Calculated properties

Cu₈GaAl₂(100) surface (P-1, #2), 3.5 Å thick film | r²SCAN | mean distance to the closest neighbouring atom: 2.425 angstrom | separation of the film's two opposite outermost atomic planes: 2.684 angstrom | minimum nearest-neighbour distance: 2.387 angstrom
VCoPtPd (I-4m2), (100) surface, 9.3 Å film | PBEsol (remark: doubtful) | mean distance to the closest neighbouring atom: 2.570 angstrom | separation of the film's two opposite outermost atomic planes: 7.629 angstrom | minimum nearest-neighbour distance: 2.522 angstrom
Pt4Pd3 (Immm), (010) surface, 9.8 Å film | r²SCAN | mean distance to the closest neighbouring atom: 2.731 angstrom | separation of the film's two opposite outermost atomic planes: 7.874 angstrom | minimum nearest-neighbour distance: 2.690 angstrom
CaGaAl₂(001) surface (Pnma, #62), 5.6 Å thick film | r²SCAN | mean distance to the closest neighbouring atom: 2.700 angstrom | separation of the film's two opposite outermost atomic planes: 3.979 angstrom | minimum nearest-neighbour distance: 2.537 angstrom
TiIr₈(110) surface (I4/mmm, #139), 5.7 Å thick film | r²SCAN | mean distance to the closest neighbouring atom: 2.633 angstrom | separation of the film's two opposite outermost atomic planes: 3.638 angstrom | minimum nearest-neighbour distance: 2.628 angstrom
ScTiNi(001) surface (Pnma, #62), 3.7 Å thick film | r²SCAN | mean distance to the closest neighbouring atom: 2.307 angstrom | separation of the film's two opposite outermost atomic planes: 2.050 angstrom | minimum nearest-neighbour distance: 2.235 angstrom
Ru₄CuAl₅(110) surface (P4/m, #83), 9.3 Å thick film | r²SCAN | mean distance to the closest neighbouring atom: 2.511 angstrom | separation of the film's two opposite outermost atomic planes: 8.255 angstrom | minimum nearest-neighbour distance: 2.452 angstrom
tetratantalum hafnium pentacarbide (HfTa₄C₅) (I4/mmm, #139), (110) facet, 8.9 Å thick film | r²SCAN | mean distance to the closest neighbouring atom: 2.148 angstrom | separation of the film's two opposite outermost atomic planes: 6.872 angstrom | minimum nearest-neighbour distance: 2.036 angstrom